Simulation summary

| Crystal | Symmetry | System | Theory | Remark | Result |
|---|---|---|---|---|---|
| hcp Y | P63/mmc | +0.75% uniaxial strain along [11-20] | PET-OMat-S (machine-learned potential) | without LO-TO splitting | highest phonon wavenumber at q = 0 (without LO–TO splitting) 143 1/cm |
| HfTiV2O8 | Pm, monoclinic | -1% (001) biaxial strain | DFT (PBEsol) | - | DOS near EF (about ±0.4 eV) 0.223 states/eV per atom; spin polarization near EF 76.28 %; maximum local spin moment 1.020 Bohr magnetons |
| Pd3Ta | I4/mmm, tetragonal | lattice fixed to that of Pd3Cu | DFT (PBEsol) | - | DOS near EF (about ±0.2 eV) 0.329 states/eV per atom; average vF 5.634 10⁵ m/s; Voigt–Reuss–Hill shear modulus 132.6 GPa; E_Hill 352.3 GPa; C11 447.0 GPa; C12 298.1 GPa |
| SiSn | P6_3mc, hexagonal | - | WC | - | mean atomic volume 27.4 Å³ per atom |